Q: What does r2SCAN+rVV10 give for TaCl5 adsorbed on clean Cu(111) surface (A = 0.88 nm² per cell)?
A: The shortest distance from the molecule's Ta to the surface's Cu is 2.52 Å, the shortest distance from the molecule's Cl to the surface's Cu is 2.42 Å, the elongation of the molecule's most stretched Ta-Cl bond on adsorption is 10 % and the net Bader charge of the adsorbed molecule is -0.60 e.